Computed values

HSE06 + spin-orbit coupling gives the junction between In0.5Al0.125Ga0.375P and GaAs on a (110) GaAs substrate a conduction band offset of GaAs with respect to In0.5Al0.125Ga0.375P of -0.241 eV, a valence band offset of In0.5Al0.125Ga0.375P with respect to GaAs of -0.536 eV, a calculated E_g(In0.5Al0.125Ga0.375P) of 2.082 eV and a calculated E_g(GaAs) of 1.304 eV.
r2SCAN+rVV10 with HSE06 band edges gives hexagonal CdS(10-10) on a BaMoO4(101) substrate a valence band offset of CdS with respect to BaMoO4 of 1.64 eV and a conduction band offset of CdS with respect to BaMoO4 of -1.69 eV.